Computed values

CrPt3 (space group P63/mmc), (0001) surface, 11.2 Å film by PBEsol+DMFT => computed VBM–CBM gap 0.00 eV
Cd6SSe2Te3 (space group Cm), neutral Cd vacancy (site 6 of 6), 36-atom cell by HSE06 hybrid DFT (remark: doubtful: the run may have ended in a false, metastable or unconverged electronic or spin state) => computed widest DOS gap near the Fermi level EF 1.391 eV, computed energy gap between occupied and unoccupied states 0.000 eV
TaMoSi (space group P-62m), (10-10) facet, film thickness 6.0 Å by HSE06 hybrid DFT => work function φ 4.57 eV
BaNiSb (space group P2_13) by DFT (PBEsol) => K0 59 GPa
Sc2TeSe (space group P-6m2), (11-20) facet, film thickness 9.7 Å by r2SCAN meta-GGA => surface formation energy 0.80 J m⁻²
GdVO4 (space group I41/a), (001) surface, 11.3 Å film by HSE12s => total magnetic moment per atom 1.17 μB/atom
HfSnS2Te2 (space group P2/m), two-dimensional (2D) nanosheet, 1L nanosheet by r2SCAN+rVV10 (remark: doubtful) => work function φ 5.47 eV
PdNiCu (space group I4mm), neutral v_Cu defect, 27-atom supercell by DFT (PBEsol) => D(E) averaged from about 0.4 eV below to about 0.4 eV above EF 1.353 states/eV per atom, degree of spin polarisation around EF -42.93 %, largest single-site spin moment (m_max) 0.631 μB
Nb2Cu (space group I4/mcm), (101) surface, 3.8 Å film by DFT (PBEsol) => D(E) averaged from about 0.2 eV below to about 0.2 eV above EF 1.040 states/eV per atom
diindium trisulfide (space group Cm), two-dimensional (2D) nanosheet, number of layers: 3 by HSE06+D3 (remark: doubtful) => conduction band minimum below the vacuum level 4.76 eV
CaHOF (space group Pmn2_1), (100) facet, film thickness 10.6 Å by PBEsol+D3(BJ) => computed Eg (direct) 4.300 eV
TiSnS4 (space group Imma), (110) facet, film thickness 10.0 Å by HSE06 hybrid DFT => computed VBM–CBM gap 1.73 eV